DFT results

| crystal | space group | functional | density ρ [g/cm^3] | decomposition energy (negative if stable) [meV atom⁻¹] | cohesive energy [eV per atom] | electronic DOS g(EF) [per eV per atom] |
|---|---|---|---|---|---|---|
| Co2Ga5Ge | Pnnm | r²SCAN | 7.25 | 78 | 3.53 | 0.54 |
| V₂Ni₇Ge | C2/m, No. 12 | r²SCAN | 8.75 | 20 | 4.81 | 0.52 |